Simulation summary

Crystal & Symmetry & Case & Theory & Remark & Result \\
\hline
Si$_3$N$_4$/Al$_{0.25}$Ga$_{0.75}$N (polar faces) & - & N atom (bonded to 3 Si at 1.70 to 1.78 Å; 1.8 Å from the defect's centre; 3.7 Å into the amorphous Si3N4 from the interface at the N face (000-1) of Al0.25Ga0.75N) at a Si dangling bond (backed by three N) (charge 0; spin moment 1 μB; 5.1 Å into the amorphous Si3N4 from the interface at the N face (000-1) of Al0.25Ga0.75N) in a stack & PBEsol ΔSCF on HSE06 geometries & atoms' shifts narrowly missed their lab check; one small model of the interface; the mean of any spin-split line & ΔBE (N 1s, same atom, with defect minus without) -0.06 eV \\
hydroxylated α-Al2O3(0001), with 15.3 bridging OH per nm² & - & N atom (in C10H24N3W; bonded to 2 C and W) of the adsorbed product of the step O-H* + W(NtBu)2(NMe2)2 → O-W(NtBu)2(NMe2)* + HNMe2, coverage 0.73 per nm² & HSE06 ΔSCF on r2SCAN+rVV10 geometries & not checked against measurements; the product may have lower forms & N 1s CLS vs. N bonded to 2 C and W in the free W(NtBu)2(NMe2)2 molecule -1.73 eV \\
trimethylsilylated α-cristobalite SiO$_2$(101) (2.4 OSiMe3/nm², 2.4 OH/nm²) & - & N atom (in a molecule with no bond to the surface; bonded to 2 C and Hf; one of 4 alike) of intact adsorbed Hf(NEt2)4, adsorbate coverage of 0.61 per nm² & PBEsol ΔSCF on r2SCAN+rVV10 geometries & not checked against measurements; one of several forms of this termination & N 1s BE shift from N bonded to 2 C and Hf in gas-phase TDEAH precursor -0.78 eV \\
wurtzite gallium mononitride & - & Be substitutional on Ga complexed with a Sc substitutional on Ga (Be$_\text{Ga}$–Sc$_\text{Ga}$), charge -1, atom: N with 1 Be at 1.79 Å, 2 Ga at 1.92 Å and 1 Sc at 2.04 Å, 1.8 Å from the defect & PBEsol ΔSCF on r2SCAN geometries & such values missed their lab check & N 1s core-level shift relative to the perfect crystal -1.25 eV \\
bare Ge(100), with buckled dimers (p(2×2)) & - & N atom (in C2H6N; bonded to 2 C, and to Ge of the surface) of the adsorbed product of the step SiH(NMe2)3 → SiH(NMe2)2* + NMe2*, coverage 0.78 per nm² & HSE06 ΔSCF on r2SCAN+rVV10 geometries & not checked against measurements; the product may have lower forms & chemical shift ΔE$_b$ of the N 1s core level relative to N with 2 C and one Si as bonded neighbours in an isolated HSi(NMe2)3 molecule -1.35 eV \\
SiO2 on Si3N4 & - & N atom (bonded to 1 B at 1.49 Å and 2 Si at 1.77 Å; bonded to the added B; 5.2 Å into the amorphous Si3N4 from the interface) at a Si dangling bond (backed by three N) with B in place of the Si (charge -2; 6.6 Å into the amorphous Si3N4 from the interface) in a stack & r2SCAN ΔSCF on HSE06 geometries & atoms' shifts narrowly missed their lab check; one small model of the interface; its carriers may lie in a trap of the stack's own & N 1s binding energy shift relative to the average inside the defect-free amorphous Si$_3$N$_4$ -0.86 eV \\
hydroxylated monoclinic HfO$_2$(001) surface (7.6 bridging OH/nm²) & - & N atom (in C9H24HfN3; bonded to 2 C and Hf, and to Hf of the surface) of the adsorbed product of the step O-H* + Hf(NEtMe)4 → O-Hf(NEtMe)3* + HNEtMe, adsorbate coverage of 0.95 per nm² & HSE06 ΔSCF on r2SCAN+rVV10 geometries & not checked against measurements; the product may have lower forms & N 1s BE shift with respect to N attached to 2 C and one Hf in gas-phase tetrakis(ethylmethylamino)hafnium 0.05 eV \\
h-BN & P63/mmc & Al on B's site next to N on B's site, at the measured lattice, charge 0, atom: N with 2 B at 1.40 to 1.41 Å and 1 Al at 1.75 Å, 1.7 Å from the defect & HSE06 ΔSCF on r2SCAN geometries & such values missed their lab check & N 1s core-level shift relative to the perfect crystal -1.30 eV \\